Calculated properties

1. molybdenite (MoS2) [P63/mmc], S vacancy complexed with N at the S position, 2H polytype, at the measured lattice, charge +1, C3v symmetry, local vibrational mode: the 2nd highest of 2: DFT (r2SCAN) (remark: the structure may be metastable in r2SCAN; may lie within the host's longitudinal optical band) kinetic energy distribution (KED) fraction for the N atom in the defect 0.44, fraction of the mode's kinetic energy on a Mo atom 1.93 Å from the defect's N atom (largest fraction among 3 such atoms) 0.09, 2nd highest kinetic energy distribution (KED) fraction among the 3 molybdenum atoms 1.93 Å from the defect's nitrogen 0.09, 3rd highest kinetic energy distribution (KED) fraction among the 3 molybdenum atoms 1.93 Å from the defect's nitrogen 0.09, inclination to the c axis of the motion of the nitrogen atom in the defect 0 °
2. alpha-quartz SiO2 [P3221], C on O's site next to C on Si's site, charge 0, C1 symmetry, local vibrational mode: the 2nd highest of 3: DFT (r2SCAN) kinetic energy distribution (KED) fraction of the mode for the defect C nearest O 0.53, mode kinetic energy fraction on O at 1.33 Å from the defect's C 0.19, mode kinetic energy fraction on O at 1.34 Å from the defect's C 0.13, angle between the c axis and the displacement of the defect C atom closest to O 76 °
3. c-Si, H in an interstitial position complexed with C in an interstitial position, charge +1, Cs symmetry, local vibrational mode: the 2nd highest of 7, a bend or wag of H across its bond to C: DFT (r2SCAN) kinetic energy distribution (KED) fraction for the H atom in the defect 0.94, kinetic energy distribution (KED) fraction for the C atom in the defect 0.06, vibration angle of the defect's H atom from a ⟨110⟩ direction 0 °
4. beta-Si3N4 [P63/m], H in an interstitial position complexed with Ti at the Si position, charge -2, Cs symmetry, local vibrational mode: the 6th highest of 7, mostly of atoms other than the defect's H, in a phonon gap: DFT (r2SCAN) mode kinetic energy fraction on N at 2.12 Å from the defect's H 0.23, fraction of the mode's kinetic energy on a Si atom 1.74 Å from the defect's H atom 0.10, kinetic energy fraction of the mode localized on a N atom near the defect 0.10, fraction of the mode's kinetic energy on a Si atom 1.75 Å from the defect's H atom 0.09, fractional contribution to the mode's kinetic energy from the larger contributor of 2 nitrogen atoms 2.14 Å from the defect's hydrogen 0.09, fractional contribution to the mode's kinetic energy from the smaller contributor of 2 nitrogen atoms 2.14 Å from the defect's hydrogen 0.08